Calculated properties

A vacancy–H defect pair (V_Si–H_i) in zincblende Si0.5Ge0.5 (an ordered alloy, charge 0, spin 1/2, about Cs symmetry, nucleus: Ge with 3 Si at 2.40 to 2.50 Å and 1 H at 2.75 Å, 3.71 Å from the atom with the most spin, mean of 2 alike) was studied in PBEsol on HSE06 geometries (remark: rough, as it's sensitive to the k-mesh; the isotropic part lacks core polarization), where its ⁷³Ge isotropic HF parameter a equals -21.9 MHz and its ⁷³Ge dipolar hyperfine constant T (A∥ = a_iso + 2T) equals -1.44 MHz.
A single vacancy (VGe) in alpha-Ge (at the measured lattice, charge -1, spin 1/2, about Cs symmetry, nucleus: Ge with 3 Ge at 2.48 to 2.57 Å, 3.49 Å from the atom with the most spin, mean of 2 alike) was studied in PBEsol on HSE06 geometries (remark: probably depends on the cell's size; sensitive to the k-mesh; the isotropic part lacks core polarization), where its ⁷³Ge isotropic HF parameter a equals -17.1 MHz and its ⁷³Ge dipolar hyperfine constant T (A∥ = a_iso + 2T) equals -1.24 MHz.
Within PBEsol on HSE06 geometries, Ge on Si's site next to interstitial H in alpha-quartz SiO2 in P3221 (charge 0, spin 1/2, about C1 symmetry, nucleus: Ge with 3 O at 1.74 to 1.80 Å, part of the defect and with the most spin) (remark: this charge is never the stable one; the isotropic part lacks core polarization) is found to have a ⁷³Ge isotropic HF parameter a of -692 MHz and a ⁷³Ge dipolar hyperfine constant T (A∥ = a_iso + 2T) of -18.5 MHz.
Within DD-PBE0 on HSE06 geometries, a N dopant on an O site (NO) in α-quartz GeO2 in P3_121 (charge 0, spin 1/2, about C1 symmetry, nucleus: Ge with 3 O at 1.74 to 1.75 Å and 1 N at 1.82 Å, 1.82 Å from the atom with the most spin, mean of 2 alike) (remark: the isotropic part lacks core polarization) is found to have a ⁷³Ge isotropic HF parameter a of 23.6 MHz and a ⁷³Ge dipolar hyperfine constant T (A∥ = a_iso + 2T) of -0.58 MHz.
Within PBEsol on HSE06 geometries, Ge on In's site next to interstitial F in bixbyite In2O3 in Ia-3 (charge +1, spin 1/2, on the In site with 6 O at a mean 2.18 Å, about C1 symmetry, nucleus: Ge with 6 O at 1.86 to 2.00 Å, part of the defect, 1.89 Å from the atom with the most spin) (remark: a lower, rearranged state exists; the isotropic part lacks core polarization) is found to have a ⁷³Ge isotropic HF parameter a of 13.0 MHz and a ⁷³Ge dipolar hyperfine constant T (A∥ = a_iso + 2T) of 0.24 MHz.
Within DD-PBE0 on HSE06 geometries, Ge on Si's site in Si2N2O in Cmc21 (charge -1, spin 1/2, about C1 symmetry, nucleus: Ge with 1 O at 1.89 Å and 3 N at 1.89 to 1.95 Å, part of the defect and with the most spin) (remark: this charge is never the stable one; the isotropic part lacks core polarization) is found to have a ⁷³Ge isotropic HF parameter a of -774 MHz and a ⁷³Ge dipolar hyperfine constant T (A∥ = a_iso + 2T) of -11.6 MHz.
Within r²SCAN on HSE06 geometries, Ge on Al's site next to a vacancy of Al in α-Al2O3 in R-3c (charge 0, spin 1, about C1 symmetry, nucleus: Ge with 6 O at 1.84 to 1.95 Å, part of the defect, 3.81 Å from the atom with the most spin) (remark: the ground state is unsure; the isotropic part lacks core polarization) is found to have a ⁷³Ge isotropic HF parameter a of 0.38 MHz and a ⁷³Ge dipolar hyperfine constant T (A∥ = a_iso + 2T) of -0.03 MHz.
Within DD-PBE0 on HSE06 geometries, a Ge–O defect pair (GeSi–ON) in β-Si3N4 in P6_3/m (charge 0, spin 1/2, on the N site with 3 Si at a mean 1.73 Å, about Cs symmetry, nucleus: Ge with 3 N at 1.84 to 1.86 Å, part of the defect and with the most spin) (remark: this charge is never the stable one; the isotropic part lacks core polarization) is found to have a ⁷³Ge isotropic HF parameter a of -511 MHz and a ⁷³Ge dipolar hyperfine constant T (A∥ = a_iso + 2T) of -22.5 MHz.
A Ge dopant on an Al site (GeAl) in wurtzite AlN (charge 0, spin 1/2, about Cs symmetry, nucleus: Ge with 4 N at 1.97 to 2.00 Å, part of the defect and with the most spin) was studied in DD-PBE0 on HSE06 geometries (remark: this charge is never the stable one; the isotropic part lacks core polarization), where its ⁷³Ge isotropic HF parameter a equals -589 MHz and its ⁷³Ge dipolar hyperfine constant T (A∥ = a_iso + 2T) equals -7.94 MHz.